Within r2SCAN+rVV10, the band of the Si-O stretch of OH bonded to Si (mixed with the motion of the slab's own bonds; one mode per cell) at the reacting site before the step O-HfBr3* + H2S → O-HfBr2(SH)* + HBr (earlier: HfBr4 binds at O-H and loses Br as HBr) on Q³ α-cristobalite SiO2(101) surface (4.9 SiOH nm⁻²) (computational cell 1.6 nm² in area) (remark: such values missed their lab check in r2SCAN+rVV10) is found to have a harmonic frequency of 962 cm⁻¹ and an ω_harm (D in place of H) of 942 cm⁻¹.